Simulation summary

Crystal	Symmetry	Case	Functional	Result
HfOS (001)	No. 198	d_slab = 5.6 Å	HSE06@PBE	ionisation energy 6.38 eV
MgSe₂Zn (112̄0)	No. 160	d_slab = 4.1 Å	DFT-LDA	EA 3.60 eV
FeCoB2	Pmn21	(100) surface, 6.0 Å film	DFT (PBE)	magnetic moment 0.32 μB/atom
GeSiW (010)	No. 63	d_slab = 16.1 Å	DFT (r2SCAN)	near-Fermi-level density of states (DOS, window half-width ≈ 0.2 eV) 0.403 states/eV per atom